DFT results

| Crystal | Case | Method | Remark | Result |
|---|---|---|---|---|
| amorphous InGaZnO₄ generated with a cooling rate of 3 K/ps | Ga atom (with a share of the trapped electrons; neighbours O at 1.88, 1.88 and 1.97 Å; nearest metal Zn at 2.51 Å; 1.41 Å from the defect) at an O vacancy (charge 0; the missing O was bonded to 2 Ga and 1 Zn; nearest metals Ga at 1.4 Å, Zn at 1.4 Å, Ga at 2.1 Å, Zn at 3.5 Å and Zn at 3.6 Å) | r²SCAN | not checked against measurements; a learned potential made the glass; with the core hole its sign may differ | initial-state Ga 1s core-level binding energy shift relative to the Ga average in the defect-free film -0.41 eV; defect-induced initial-state shift in the Ga 1s binding energy of the same atom -0.04 eV |
| surface reaction C₂H₅_ads → CH₃CH_ads + H_ads on RhAl(110), Al/Rh termination | - | r2SCAN+rVV10//rev-vdW-DF2 | not checked against measurements | reaction energy E_rxn, non-interacting separate adsorbates 0.01 eV |
| two-atom system of uncharged K and Rb in free space | state: lowest found, ratio: interaction energy / unscreened nuclear repulsion energy | scalar-relativistic r2SCAN | not checked against measurements | ratio of the interatomic potential to the unscreened nuclear Coulomb repulsion at 3.25 Å -7.82e-06; ratio of the interatomic potential to the unscreened nuclear Coulomb repulsion at 3.5 Å -6.6e-05 |
| two-atom system of uncharged Sr and Ru in free space | lowest state found, referenced to the free atoms | scalar-relativistic PBE0 | not checked against measurements; the basis may hold a barely bound electron too tightly | interaction energy at a separation of 0.4 Å 4858.1 eV |